DFT results

BLYP gives ZrHfSr2S5O (No. 8) a hole effective mass (harmonic mean over directions) of 0.396 m_e.
PBEsol+U predicts that Zn2CdMgO4 (No. 6) has a hole effective mass (harmonic mean over directions) of 0.570 m_e.
PBE gives GeSc2S4 (I-4m2) a hole effective mass (harmonic mean over directions) of 0.227 m_e.
TPSS predicts that WIn2Al4O12 (No. 1) has a hole effective mass (harmonic mean over directions) of 1.446 m_e.
r2SCAN gives HfSSe (No. 156) a hole effective mass (harmonic mean over directions) of 0.332 m_e.
PBE predicts that AuAg3As4O12 (No. 5) (remark: doubtful) has a hole effective mass (harmonic mean over directions) of 5.291 m_e.
PBEsol predicts that In2GaAl2P5 (Cm) has a hole effective mass (harmonic mean over directions) of 0.244 m_e and a ΔE_mix vs. Cm Ga3Al2P5 and Cm In3Al2P5 of 10.83 meV per atom.
PBEsol gives ScAl2B5N8 (Cm) a hole effective mass (harmonic mean over directions) of 2.450 m_e.
PBE gives Sc2Sr3S6 (No. 139) a hole effective mass (harmonic mean over directions) of 0.584 m_e.
rev-vdW-DF2 predicts that a two-dimensional structure of SnHf2S6 (No. 12) (thickness 1 layer) has a hole effective mass (harmonic mean over directions) of 0.410 m_e.
PBE gives Cd8ZnMgSe10 (No. 6) a hole effective mass (harmonic mean over directions) of 0.198 m_e and a ΔE_mix vs. Cm MgCd4Se5 and Cm ZnCd4Se5 of 0.073 meV per atom.
PBEsol gives magnesium metagermanate (MgGeO3) (No. 155) (remark: doubtful) a hole effective mass (harmonic mean over directions) of 2.486 m_e.